Calculated properties

## monoclinic AuAg7InSn [Pm]
LDA results
density of states within about 0.2 eV of the Fermi level: 0.314 states/eV per atom

## Ti2VC3 [Immm], +1% biaxial strain in the (100) plane
LDA results
density of states within about 0.2 eV of the Fermi level: 0.334 states/eV per atom

## fcc In
GGA-PBE results
density of states within about 0.2 eV of the Fermi level: 0.485 states/eV per atom
shear modulus (Hill average): 3.05 GPa
Young's modulus (Hill average): 8.89 GPa
elastic constant C11: 35.60 GPa
elastic constant C12: 34.65 GPa
elastic constant C44: 8.03 GPa
measured: In (A6, I4/mmm): shear modulus = 3.68 GPa; In (I4/mmm): Young's modulus = 10.8 GPa (in tension)

## rhombohedral ZrPd4AuZn2 [R-3m]
r²SCAN results
density of states within about 0.2 eV of the Fermi level: 0.515 states/eV per atom

## rhombohedral PbSiGe2 [R3m], biaxial ε∥ = -2%, (11-20) plane
GGA-PBEsol results
density of states within about 0.2 eV of the Fermi level: 0.132 states/eV per atom

## hcp Ag [P6_3/mmc], biaxial ε∥ = -1%, (0001) plane
SCC-DFTB (tight binding) results
density of states within about 0.2 eV of the Fermi level: 0.349 states/eV per atom
mean Fermi velocity: 11.31 10⁵ m/s
energy relative to the unstrained cell: 1.890 meV/atom
mean in-plane stress, positive in tension: -1.215 GPa

## rhombohedral ordered Ta0.4Nb0.6N [R-3m]
optB88-vdW results
density of states within about 0.2 eV of the Fermi level: 0.466 states/eV per atom

## tetragonal Cd2PtZn [P4/mmm], ε_biax = -3.6% in the (001) plane, all other strains zero
GGA-PBEsol results
density of states within about 0.2 eV of the Fermi level: 0.330 states/eV per atom
mean Fermi velocity: 9.744 10⁵ m/s
mean in-plane stress, positive in tension: -10.04 GPa